Computed values

With AM05, we obtain for intermetallic Ti3Co2Ga (P4/mmm, No. 123) a density of states within about 0.2 eV of the Fermi energy of 1.020 states/eV per atom.